DFT results

compound	symmetry	system	method	result
BiSbSe2Cl2	Pm	-	LDA	ΔE_mix vs. P21/m SbSeCl and P21/m BiSeCl 0.541 meV/atom
intermetallic Sr2MgAg3Bi4	P-4m2	neutral v_Ag (4-fold site), 30-site supercell, all Δμ = 0 relative to the elemental phases	PBEsol	formation energy E_f -0.08 eV
intermetallic FeNi4	-	(100)-oriented slab, ≈7-Å-thick layer, film plane {211} in the underlying cubic frame, outermost Ni exchanged for Pt	r2SCAN	WF 5.18 eV
Cu3Au-type TiPt3	-	Bi_Pt, 1 out of 24	r²SCAN+rVV10	D(E) averaged from about 0.4 eV below to about 0.4 eV above EF 0.823 states/eV per atom